clean Si(001)-2×1, with its top layer of Ge, reaction InCH3(g) → InCH3* (adsorption of a growth species), 2.36 nm² cell | r2SCAN+rVV10 | shortest bond from the adsorbed In to the surface's Ge: 2.62 Å | shortest bond from the adsorbed In to the surface's Si: 3.15 Å | Hirshfeld charge of the adsorbed In atom: 0.38 e | Hirshfeld charge of the adsorbed C atom: -0.23 e